reaction SiH3N(CH3)2* → N(CH3)2* + SiH3* on Ru/Si-terminated CsCl-type RuSi(110) precovered with 12.3 O per nm², A = 0.97 nm² | rev-vdW-DF2 (remark: the surface itself rearranges; counts from the reactant's rearranged layer; the top may be too high, as its layer is in a higher form than the reactant's; the search may have missed a lower arrangement of the layer; may include a further rebuilding of the surface) | nitrogen-silicon distance in the activated complex (bond being broken): 2.35 Å | rigid-slab imaginary frequency at the first-order saddle point, given as a positive number: 13 cm⁻¹ | q_Bader(ads) at the TS: -0.38 e | zero-point energy contribution to the forward activation barrier: 0.06 eV